DFT results

[HSE06] normal near-interface Si-Si bond with H introduced at the site in model 3 of the SiO2/Si(001) stack, Si side of interface 1, d = 1.6 Å (remark: one site in one model; the passivant doesn't stay bonded at the defect; the defect moves or rebonds away from this site; not checked against measurements): passivation reaction energy (negative if exothermic) exchanging atoms with H2 molecules (Fermi level at mid-gap of Si) = 0.51 eV
[HISS] V_O + H near the interface of a-Al2O3 on a-InGa3Zn2O8, 1.2 Å deep in a-Al2O3, measured from interface 1 (remark: one site in one model; a nearby site is lower; a lower state of another sort isn't counted; includes a wider rearrangement of the stack; a lower structure may be missing; the passivant doesn't stay bonded at the defect; its depth differs with its charge; not checked against measurements): passivation reaction energy (negative if exothermic) exchanging atoms with H2 molecules (Fermi level at mid-gap of amorphous InGa3Zn2O8) = -1.95 eV
[r2SCAN] V_O + H near the interface of a-SiO2 on a-InGaZnO4, 5.6 Å deep in a-SiO2, measured from interface 1 (remark: one site in one model; the passivant doesn't stay bonded at the defect; an unsure charge correction; its depth differs with its charge; not checked against measurements): passivation reaction energy (negative if exothermic) exchanging atoms with H2 molecules (Fermi level at mid-gap of amorphous InGaZnO4) = -1.40 eV
[HISS] W_In-H complex near the amorphous Al2O3/bixbyite In2O3(001) interface, in bixbyite In2O3, 3.7 Å from interface 1 (remark: one site in one model; the passivant doesn't stay bonded at the defect; not checked against measurements): passivation reaction energy (negative if exothermic) exchanging atoms with H2 molecules (Fermi level at mid-gap of bixbyite In2O3) = -0.80 eV
[HISS] Ge dangling bond (backed by two Si and one Ge) with added H near the interface of SiO2 on relaxed Si0.25Ge0.75(001), at a depth of 0.9 Å in the Si0.25Ge0.75 from interface 1 (remark: one site in one model; a lower structure may be missing; the same calculation in HSE06 missed its lab check): passivation reaction energy (negative if exothermic) exchanging atoms with H2 molecules (Fermi level at mid-gap of Si0.25Ge0.75) = -1.00 eV
[r2SCAN] a Ga dangling bond (backed by three As) with added H near the interface of Al2O3 on In0.5Ga0.5As(110), 0.8 Å into the In0.5Ga0.5As from interface 2, the lower (110) face of In0.5Ga0.5As against Al2O3 (remark: one site in one model; a lower structure may be missing; not checked against measurements): passivation reaction energy (negative if exothermic) exchanging atoms with H2 molecules (Fermi level at mid-gap of In0.5Ga0.5As) = 0.06 eV
[HSE06] Ge_Ga with added H near the a-Al2O3/a-InGaZnO4 interface, 2.2 Å deep in a-InGaZnO4, measured from interface 1 (remark: one site in one model; not checked against measurements): passivation reaction energy (negative if exothermic) exchanging atoms with H2 molecules (Fermi level at mid-gap of amorphous InGaZnO4) = -2.07 eV
[HSE06] an O vacancy with added 2 H near the interface of amorphous Al2O3 on amorphous In3GaZn2O8, 0.4 Å into the amorphous In3GaZn2O8 from interface 1 (remark: one site in one model; a lower structure may be missing; the passivant doesn't stay bonded at the defect; not checked against measurements): passivation reaction energy (negative if exothermic) exchanging atoms with H2 molecules (Fermi level at mid-gap of amorphous In3GaZn2O8) = -3.12 eV